Computed values

Formula  System  Method  Remark  Binding energy of the Ir 4f7/2 photoemission line (zero at the Fermi level, calibrated using one measured line) [eV]  ΔBE(Ir 4f7/2) vs. the substrate peak [eV]
clean Ir(111)  surface Ir atom (bonded to 9 Ir, and to N of the adsorbate; 0.2 Å above the adsorbate-free surface's top heavy atom; one of 2 alike) beside intact adsorbed Zr(NEtMe)4, coverage 0.63 per nm²  RPBE ΔSCF on r2SCAN+rVV10 geometries  its lab check passed, but had no case like this  60.69  -0.12